{"compound": "Ni₂Co₂Ir₄Al₅Sc₃", "space_group": "Pm", "method": "SevenNet-0 (machine-learned potential)", "remark": "doubtful", "energy of mixing from Sc4Ir2CoNi and Al4Ir2CoNi in the R-3m structure [meV/atom]": -38.85}